Simulation summary

| Compound | Symmetry | Theory | Result |
|---|---|---|---|
| NbMo₂ | No. 139 | DFT-PBEsol | resistivity times mean free path, ρλ (mean over directions) 8.012 10⁻¹⁶ Ω m²; resistivity times mean free path, ρλ (in the basal plane) 7.634 10⁻¹⁶ Ω m²; resistivity times mean free path, ρλ (along c) 8.893 10⁻¹⁶ Ω m²; Poisson's ratio (Hill average) 0.315; longitudinal speed of sound in a polycrystal 6.266 km/s; transverse speed of sound in a polycrystal 3.257 km/s |
| Hf₂CO | No. 164 | DFT (r2SCAN) | resistivity times mean free path, ρλ (mean over directions) 23.23 10⁻¹⁶ Ω m²; resistivity times mean free path, ρλ (in the basal plane) 32.51 10⁻¹⁶ Ω m²; resistivity times mean free path, ρλ (along c) 14.79 10⁻¹⁶ Ω m²; Poisson's ratio (Hill average) 0.257; longitudinal speed of sound in a polycrystal 5.449 km/s; transverse speed of sound in a polycrystal 3.115 km/s |
| PtCuAl₂ | No. 123 | DFT-PBEsol | resistivity times mean free path, ρλ (mean over directions) 9.705 10⁻¹⁶ Ω m²; resistivity times mean free path, ρλ (in the basal plane) 10.03 10⁻¹⁶ Ω m²; resistivity times mean free path, ρλ (along c) 9.115 10⁻¹⁶ Ω m²; Poisson's ratio (Hill average) 0.366; longitudinal speed of sound in a polycrystal 4.960 km/s; transverse speed of sound in a polycrystal 2.278 km/s |
| BaAlGa | P-6m2 | DFT-PBEsol | resistivity times mean free path, ρλ (mean over directions) 25.49 10⁻¹⁶ Ω m²; resistivity times mean free path, ρλ (in the basal plane) 21.37 10⁻¹⁶ Ω m²; resistivity times mean free path, ρλ (along c) 41.54 10⁻¹⁶ Ω m²; Poisson's ratio (Hill average) 0.234; longitudinal speed of sound in a polycrystal 4.060 km/s; transverse speed of sound in a polycrystal 2.392 km/s |
| Ta₃Mo | No. 123 | DFT-PBEsol | resistivity times mean free path, ρλ (mean over directions) 4.931 10⁻¹⁶ Ω m²; resistivity times mean free path, ρλ (in the basal plane) 5.086 10⁻¹⁶ Ω m²; resistivity times mean free path, ρλ (along c) 4.648 10⁻¹⁶ Ω m²; Poisson's ratio (Hill average) 0.377; longitudinal speed of sound in a polycrystal 4.407 km/s; transverse speed of sound in a polycrystal 1.957 km/s |
| HfTaC | No. 160 | DFT-PBEsol | resistivity times mean free path, ρλ (mean over directions) 10.32 10⁻¹⁶ Ω m²; resistivity times mean free path, ρλ (in the basal plane) 12.26 10⁻¹⁶ Ω m²; resistivity times mean free path, ρλ (along c) 7.840 10⁻¹⁶ Ω m²; Poisson's ratio (Hill average) 0.369; longitudinal speed of sound in a polycrystal 4.413 km/s; transverse speed of sound in a polycrystal 2.008 km/s |
| TiMoN | No. 160 | DFT-PBEsol | resistivity times mean free path, ρλ (mean over directions) 11.31 10⁻¹⁶ Ω m²; resistivity times mean free path, ρλ (in the basal plane) 11.37 10⁻¹⁶ Ω m²; resistivity times mean free path, ρλ (along c) 11.20 10⁻¹⁶ Ω m²; Poisson's ratio (Hill average) 0.384 |
| HfZrCN | No. 123 | DFT (r2SCAN) | resistivity times mean free path, ρλ (mean over directions) 11.49 10⁻¹⁶ Ω m²; resistivity times mean free path, ρλ (in the basal plane) 11.92 10⁻¹⁶ Ω m²; resistivity times mean free path, ρλ (along c) 10.70 10⁻¹⁶ Ω m²; Poisson's ratio (Hill average) 0.196; longitudinal speed of sound in a polycrystal 7.205 km/s; transverse speed of sound in a polycrystal 4.429 km/s |
| IrRhAl₂ | No. 156 | DFT-PBEsol | resistivity times mean free path, ρλ (mean over directions) 8.067 10⁻¹⁶ Ω m²; resistivity times mean free path, ρλ (in the basal plane) 6.116 10⁻¹⁶ Ω m²; resistivity times mean free path, ρλ (along c) 22.29 10⁻¹⁶ Ω m²; Poisson's ratio (Hill average) 0.337; longitudinal speed of sound in a polycrystal 5.095 km/s; transverse speed of sound in a polycrystal 2.524 km/s |
| WNb₃ | No. 123 | DFT (r2SCAN) | resistivity times mean free path, ρλ (mean over directions) 5.102 10⁻¹⁶ Ω m²; resistivity times mean free path, ρλ (in the basal plane) 4.961 10⁻¹⁶ Ω m²; resistivity times mean free path, ρλ (along c) 5.411 10⁻¹⁶ Ω m²; Poisson's ratio (Hill average) 0.421; longitudinal speed of sound in a polycrystal 4.737 km/s; transverse speed of sound in a polycrystal 1.746 km/s |
| TiAl3-type TaNi₃ | - | DFT (r2SCAN) | resistivity times mean free path, ρλ (mean over directions) 13.41 10⁻¹⁶ Ω m²; resistivity times mean free path, ρλ (in the basal plane) 12.81 10⁻¹⁶ Ω m²; resistivity times mean free path, ρλ (along c) 14.79 10⁻¹⁶ Ω m²; Poisson's ratio (Hill average) 0.315; longitudinal speed of sound in a polycrystal 5.552 km/s; transverse speed of sound in a polycrystal 2.888 km/s |
| TiMo₂ | No. 139 | DFT (r2SCAN) | resistivity times mean free path, ρλ (mean over directions) 7.767 10⁻¹⁶ Ω m²; resistivity times mean free path, ρλ (in the basal plane) 6.278 10⁻¹⁶ Ω m²; resistivity times mean free path, ρλ (along c) 14.78 10⁻¹⁶ Ω m²; Poisson's ratio (Hill average) 0.305; longitudinal speed of sound in a polycrystal 6.195 km/s; transverse speed of sound in a polycrystal 3.284 km/s |